DFT results

According to MACE-MPA-0 (machine-learned potential), Rb4RhO4 (C2/m) has a G_VRH of 13.01 GPa, a VRH Young's modulus of 33.57 GPa, a maximum zone-centre phonon frequency ω_max of the modelled cell of 605.9 cm^-1, a ν_VRH of 0.291, a speed of sound (longitudinal, polycrystalline) of 3.242 km/s and a v_t (polycrystal) of 1.761 km/s. At the GGA-PBEsol level, Lu2Ge2O7 (C2/m) shows a G_VRH of 51.66 GPa, a VRH Young's modulus of 137.7 GPa, a ν_VRH of 0.333, a speed of sound (longitudinal, polycrystalline) of 5.513 km/s and a v_t (polycrystal) of 2.761 km/s. At the rigid-ion Morse (force field) level, SrCa4MgO6 (C2/m) shows a G_VRH of 61.88 GPa, a VRH Young's modulus of 156.9 GPa, a maximum zone-centre phonon frequency ω_max of the modelled cell of 568.0 cm^-1, an E_mix (ref. SrCa5O6 and SrMg5O6, both C2/m) of 25.65 meV/atom, a ν_VRH of 0.268 and a speed of sound (longitudinal, polycrystalline) of 7.194 km/s. At the r²SCAN level, Cd4SSe2Te (Amm2) shows a G_VRH of 15.49 GPa, a VRH Young's modulus of 42.14 GPa, a ν_VRH of 0.360, a speed of sound (longitudinal, polycrystalline) of 3.615 km/s, a v_t (polycrystal) of 1.688 km/s and an elastic Debye temperature θ_D of 183.6 K.